Simulation summary

We ran r2SCAN+rVV10 and r2SCAN on Ba₂BiMgSb (Cmc2₁) and found that its highest thickness-shear piezoelectric coupling K² is 10.4 %, its max. e31,f (clamped film) is 0.68 C/m2 and its highest piezoelectric harvester figure of merit is 3.2 GPa.

When Al₂AsCuSe₂ (I-4m2) is calculated with HSE06 hybrid DFT, the high-frequency dielectric constant ε∞ is 6.85, the refractive index is 2.62, the birefringence Δn is 0.020, the below-bandgap Fresnel reflectance is 0.200 and the high-frequency polarizability α∞ is 20.9 Å³ per formula unit.

We ran r2SCAN meta-GGA on CaO₆Y₂Zr (R3) (remark: signs depend on the cell's orientation) and found that its electronic contribution to the electro-optic coefficient r11 is -0.24 pm/V, its electronic contribution to the electro-optic coefficient r33 is -0.05 pm/V, its electronic contribution to the electro-optic coefficient r13 is -0.08 pm/V, its electronic contribution to the electro-optic coefficient r51 is -0.09 pm/V, its electronic contribution to the electro-optic coefficient r41 is 0.00 pm/V and its electronic contribution to the electro-optic coefficient r22 is 0.07 pm/V.

We ran r2SCAN + SOC on Au₂BaGeS₃Se (P1) (remark: The undoped crystal's own electrons and holes change the coefficient by 10 μV/K or more up to 10¹⁸ per cm³ at 900 K, and the second set's often at heavier doping and lower temperature too. Those values hang on the gap, and on giving electrons and holes the same relaxation time. r2SCAN usually makes a gap too narrow. HSE06 gives these bands a gap of 1.44 eV) and found that its thermopower S (undoped, best-conducting direction, 600 K) is 102 μV/K, its thermopower S (undoped, best-conducting direction, 900 K) is 100 μV/K, its intrinsic thermopower along the second most conductive direction at 600 K is -111 μV/K, its intrinsic thermopower along the second most conductive direction at 900 K is -85 μV/K, its zero-doping Seebeck coefficient at 600 K in the third most conductive principal direction is -653 μV/K and its zero-doping Seebeck coefficient at 900 K in the third most conductive principal direction is -442 μV/K.

When conduction-band electrons in vacancy-ordered double perovskite Br₆Cs₂Te (Fm-3m) is calculated with r2SCAN + SOC, the 900 K Seebeck coefficient when doped to 1e+18 carriers per cubic centimeter is -656 μV/K, the 900 K Seebeck coefficient when doped to 1e+19 carriers per cubic centimeter is -458 μV/K, the 900 K Seebeck coefficient when doped to 1e+20 carriers per cubic centimeter is -262 μV/K and the 900 K Seebeck coefficient when doped to 1e+21 carriers per cubic centimeter is -83 μV/K.

When holes in chalcopyrite MgP₂Si is calculated with HSE06 + SOC, the 900 K Seebeck coefficient when doped to 1e+18 carriers per cubic centimeter is 738 μV/K, the 900 K Seebeck coefficient when doped to 1e+19 carriers per cubic centimeter is 540 μV/K, the 900 K Seebeck coefficient when doped to 1e+20 carriers per cubic centimeter is 349 μV/K and the 900 K Seebeck coefficient when doped to 1e+21 carriers per cubic centimeter is 176 μV/K.

We ran r2SCAN+rVV10 on As₃In₅S₃ (Pmm2) (T = 600 K) and found that its median mean free path of heat-carrying phonons is 31 nm, its median heat-carrier speed is 1.7 km/s and its median τph (heat carriers) is 16 ps.

When Sr2SnO2S2 (C2/m) (at 600 K) is calculated with r2SCAN meta-GGA, the upper cut-off frequency enclosing 50% of the integrated spectral thermal conductivity κ(ω) is 51 1/cm and the upper cut-off frequency enclosing 90% of the integrated spectral thermal conductivity κ(ω) is 203 1/cm.

We ran r2SCAN meta-GGA on AgCu₂F₆ (C2/m) and found that its r.m.s. amplitude of vibration of silver parallel to the a axis at 298 K is 0.113 Å, its root mean square displacement (RMSD) of Ag along the crystallographic b axis at 298 K is 0.102 Å, its u_rms of Ag along c at 298 K is 0.099 Å, its r.m.s. amplitude of vibration of copper parallel to the a axis at 298 K is 0.098 Å, its root mean square displacement (RMSD) of Cu along the crystallographic b axis at 298 K is 0.090 Å and its u_rms of Cu along c at 298 K is 0.116 Å.

We ran r2SCAN meta-GGA on chrysoberyl (Al₂BeO₄) and found that its per-axis rms displacement of Be atoms from equilibrium at 0 K is 0.056 Å, its per-axis rms displacement of Al atoms from equilibrium at 0 K is 0.041 Å and its per-axis rms displacement of O atoms from equilibrium at 0 K is 0.047 Å.

We ran HSE06 + SOC on electrons in Zr2Pd2InBi (I-42d) and found that its 600 K Seebeck coefficient when doped to 1e+18 carriers per cubic centimeter is -458 μV/K, its 600 K Seebeck coefficient when doped to 1e+19 carriers per cubic centimeter is -424 μV/K, its 600 K Seebeck coefficient when doped to 1e+20 carriers per cubic centimeter is -234 μV/K and its 600 K Seebeck coefficient when doped to 1e+21 carriers per cubic centimeter is -76 μV/K.

When Ga₂S₂Se₂Sr (Cccm) is calculated with r2SCAN+rVV10, the r.m.s. amplitude of vibration of selenium parallel to the a axis at 298 K is 0.097 Å, the root mean square displacement (RMSD) of Se along the crystallographic b axis at 298 K is 0.117 Å, the u_rms of Se along c at 298 K is 0.094 Å, the r.m.s. amplitude of vibration of sulfur parallel to the a axis at 298 K is 0.099 Å, the root mean square displacement (RMSD) of S along the crystallographic b axis at 298 K is 0.098 Å and the u_rms of S along c at 298 K is 0.113 Å.

When AgMgO₇P₂ (C2) is calculated with r2SCAN meta-GGA, the mean atomic volume is 11.4 A^3/atom.

We ran r2SCAN+U on MnO₇P₂Zn (P2₁/c) and found that its ω_max is 1234 1/cm, its highest zone-center longitudinal optical phonon frequency is 1233 1/cm, its average phonon frequency is 480 1/cm, its first-moment Debye temperature is 921 K, its widest gap in the phonon density of states is 197 1/cm and its zero-point energy is 89.3 meV atom⁻¹.

We ran r2SCAN+rVV10 and r2SCAN on rhombohedral CsGeBr3 (R3m) and found that its frequency ω of the strongest infrared-active mode is 131 1/cm, its integrated molar absorption coefficient of the strongest IR band is 781 km/mol, its total integrated IR intensity is 1151 km/mol and its largest ωLO among the polar modes is 210 1/cm.

When holes in C₁₄H₁₈CdO₁₂S₂ (P-1) is calculated with HSE06 + SOC (remark: The holes are so heavy that they may hop rather than move in bands, which the calculation assumes), the 300 K Seebeck coefficient when doped to 1e+18 carriers per cubic centimeter is 674 μV/K, the 300 K Seebeck coefficient when doped to 1e+19 carriers per cubic centimeter is 476 μV/K, the 300 K Seebeck coefficient when doped to 1e+20 carriers per cubic centimeter is 280 μV/K and the 300 K Seebeck coefficient when doped to 1e+21 carriers per cubic centimeter is 101 μV/K.